Computed values

At the hybrid DFT (HSE06) level, Si on Ga's site next to interstitial O in InGaZnO4 [P2/m] (Ga and Zn ordered in rows, charge 0, spin 1/2, about C1 symmetry, nucleus: Ga with 5 O at 1.83 to 2.16 Å, 3.46 Å from the atom with the most spin) (remark: this charge is never the stable one; the isotropic part lacks core polarization) shows a smallest-magnitude principal value of the ⁶⁹Ga hyperfine tensor of -39.4 MHz, an intermediate-magnitude principal value of the ⁶⁹Ga hyperfine tensor of -47.6 MHz and a largest-magnitude principal value of the ⁶⁹Ga hyperfine tensor of -48.5 MHz.
According to rev-vdW-DF2//r²SCAN+rVV10, trimethylaluminium adsorbed on a full inhibitor layer of (dimethylamino)trimethylsilane (bound by SiMe3(NMe2) → SiC5H14N* + ½ H2; 1.9 per nm²) on clean (0001) facet of Ru (1.57 nm² supercell) (remark: not checked against measurements; the inhibitors move aside, over an unknown barrier) has a molecular ΔE_ads (negative for binding) of -0.61 eV.
At the transition-state theory on rev-vdW-DF2//r²SCAN+rVV10 level, MoCl5 adsorbed on a full inhibitor layer of phenylphosphonic acid (bound by PhPO3H2 + OH* → PC6H6O3* + H2O; 3.4 per nm²) on amorphous SiO₂ surface with an OH density of 4.1 nm⁻² (1.45 nm² supercell) (remark: not checked against measurements; one patch of a glass that a learned potential made; the slab has a lower form; with estimated vibrations) shows a log10[k_des,mol (s⁻¹)] at 250 °C of 12.7.
According to r²SCAN+rVV10//rev-vdW-DF2, SiH₂CH₃(a) → CH₃(a) + SiH₂(a) at the Si-terminated CoSi₂(111) surface (remark: the same calculation in rev-vdW-DF2 missed its lab check) has an activation barrier relative to the adsorbed reactant of 0.61 eV.